Calculated properties

Compound, Symmetry, System, Theory, Remark, Result, measured
Cd2ZnSe3(11-20), P3m1, 10.5 Å thin film, DFT (r2SCAN), -, surface formation energy 0.34 J/m^2, -
ferroelectric orthorhombic ZrO2, -, "Zr-site Ba (Ba_Zr), substituted fraction x = 1/16", hybrid DFT (HSE06), -, lattice parameter along the a axis 5.319 Å; cell parameter along the b axis 5.105 Å; c lattice constant 5.170 Å; average distance from the dopant site to its 7 nearest neighbors 2.612 Å; relative change in mean atomic volume 3.635 %, -
LaRhPdSi2(100), I-4m2, 8.3 Å thin film, MS-B86bl, -, WF 3.84 eV, -
AgCu2Zn3(110), P4/mmm, 6.0 Å thin film, DFT-PBEsol, doubtful, electronic DOS in a window of about ±0.2 eV centered on the Fermi energy 0.326 states/eV per atom, -
L12 TaCo3, Pm-3m, "Co-site Ga (Ga_Co), substituted fraction x = 1/24", SOGGA11, -, electronic DOS in a window of about ±0.4 eV centered on the Fermi energy 1.131 states/eV per atom, -
Mo5Ag2, I4/mmm, "Ag-site Cu (Cu_Ag), substituted fraction x = 1/10", HSE12s, doubtful: the cell isn't fully relaxed, electronic DOS in a window of about ±0.4 eV centered on the Fermi energy 0.489 states/eV per atom, -
BaCoSe2O8, C2/m, -, PET-OMat-S (machine-learned potential), -, V/N 16.0 Å^3/atom, -
PbZrO3, Pbam, "S substituting for O (site 5 of 5), 1 in 24", hybrid DFT (HSE06), -, theoretical largest energy gap near the Fermi level 3.397 eV; theoretical highest occupied to lowest unoccupied eigenvalue gap 3.397 eV, -
Ba2NH, R3m, "N-site P (P_N), substituted fraction x = 1/7", DFT-PBEsol, -, substitutional energy -0.19 eV, -
TiAlNb2C4(010), C2/m, 6.2 Å thin film, DFT (r2SCAN), -, theoretical bandgap energy 0.00 eV, -
RhPd2, I4/mmm, "Ru substituting for Rh, 1 in 9", DFT-PBEsol, -, substitutional energy 0.21 eV, -
Sc4Te3SeCl4, Fmm2, -, DFT (LDA), -, average electron effective mass 1.37 m0, -
MoPt2Si3, Pmc21, -, optB88-vdW, -, electronic DOS in a window of about ±0.4 eV centered on the Fermi energy 0.218 states/eV per atom, -
TiTaNi2Si2(010), Amm2, 5.9 Å thin film, hybrid DFT (HSE06), doubtful: it includes the strain energy of another functional's geometry, surface formation energy 2.20 J/m^2, -
InAl3As4, Pmm2, "In-site Ga (Ga_In), substituted fraction x = 1/4", DFT (r2SCAN), -, lattice parameter along the a axis 4.068 Å; cell parameter along the b axis 8.138 Å; c lattice constant 5.753 Å; average distance from the dopant site to its 4 nearest neighbors 2.468 Å; relative change in mean atomic volume -1.337 %, -
Ta5Nb2MoC8, C2/m, "Ta-site Ti (Ti_Ta) (site 1 of 4), substituted fraction x = 1/10", HISS, -, electronic DOS in a window of about ±0.4 eV centered on the Fermi energy 0.258 states/eV per atom, -
Li5NBr2, Immm, "neutral Br-on-N antisite (Br_N), 40-atom supercell, referenced to the pure elements", DFT (LDA), doubtful: it includes the strain energy of another functional's geometry, formation energy 1.41 eV, -
TiSn3S8, P2/m, "sheet, 2 layers", r2SCAN+D3(BJ), -, average electron effective mass 0.46 m0, -
SnTe2, P63mc, "S substituting for Te (site 1 of 2), 1 in 16", DFT (r2SCAN), doubtful: it includes the strain energy of another functional's geometry, substitutional energy -0.26 eV, -
Sc4Co3Ga, P4/mmm, -, DFT-PBEsol, -, lattice parameter along the a axis 3.114 Å; c lattice constant 12.77 Å, -
Hf4SiN3, P63/mmc, "neutral C interstitial (C_i), 48-atom supercell, referenced to the pure elements", PET-OMat-S (machine-learned potential), -, formation energy 0.49 eV, -
GaInAs2, Pmc21, -, optB88-vdW, -, theoretical bandgap energy 0.00 eV, "Ga0.5In0.5As (alloy): band gap 0.8 eV (polycrystal, 100 K, direct, n = 5e16 to 2.5e18 cm-3, photoconductivity)"
Mg3HfNi4, P4/mmm, -, DFT (r2SCAN), -, electronic DOS in a window of about ±0.2 eV centered on the Fermi energy 0.650 states/eV per atom, -
TaTi2Fe, Ama2, -, AM05, -, electronic DOS in a window of about ±0.4 eV centered on the Fermi energy 1.141 states/eV per atom, -